{"compound": "wolframite indium orthotantalate", "space_group": "P2/c, No. 13", "method": "B3LYP", "magnetization M [Bohr magnetons per atom]": 0.00}
{"compound": "orthorhombic Gd2ZrO5", "space_group": "Cmcm, No. 63", "method": "DFT-r2SCAN", "magnetization M [Bohr magnetons per atom]": 0.00}
{"compound": "tetragonal Fe6Ga2C", "space_group": "P4/mmm, No. 123", "method": "DFT-r2SCAN", "magnetization M [Bohr magnetons per atom]": 0.61}
{"compound": "monoclinic Ta3WMoAs4", "space_group": "Cm, No. 8", "method": "DFT-r2SCAN", "magnetization M [Bohr magnetons per atom]": 0.00}
{"compound": "rhombohedral Sr2Al3Ge", "space_group": "R-3m, No. 166", "method": "DFT-r2SCAN", "magnetization M [Bohr magnetons per atom]": 0.00}
{"compound": "YAP (yttrium monoaluminate)", "method": "DFT-r2SCAN", "magnetization M [Bohr magnetons per atom]": 0.00}
{"compound": "monoclinic Ag7Cu(P2O7)4", "space_group": "C2, No. 5", "method": "DFT-r2SCAN", "magnetization M [Bohr magnetons per atom]": 0.00}
{"compound": "NaGaSiO4", "space_group": "P63", "method": "DFT-r2SCAN", "magnetization M [Bohr magnetons per atom]": 0.00}
{"compound": "trigonal Ti2Nb3Mo4", "space_group": "P-3m1, No. 164", "method": "DFT-r2SCAN", "magnetization M [Bohr magnetons per atom]": 0.00}
{"compound": "orthorhombic SrAu2(SO4)4", "space_group": "Fddd, No. 70", "method": "DFT-HSE06", "magnetization M [Bohr magnetons per atom]": 0.00}
{"compound": "monoclinic LuWO4", "space_group": "P2/c, No. 13", "method": "DFT-r2SCAN", "magnetization M [Bohr magnetons per atom]": 0.00}
{"compound": "monoclinic Sb3AsTe6", "space_group": "P2_1/m, No. 11", "method": "r2SCANh", "magnetization M [Bohr magnetons per atom]": 0.00}